Simulation summary

## Mn3Pd2Au (Cmmm), (010)-oriented surface, 18.1 Å film
DFT (PBE) results
net magnetic moment: 2.16 μB per atom

## Li2MgZrO4 (I-4m2), (100)-oriented surface, 6.3 Å film
r2SCAN meta-GGA results
surface energy: 1.08 J/m²